DFT results

- Li3Ag2Cu (Amm2): PET-MAD-S 1.6 (machine-learned potential) (remark: doubtful: the cell and its end members may not have kept one structure) enthalpy of mixing ΔH_mix from the Amm2 end members Ag5Cu and Li5Cu -127.5 meV per atom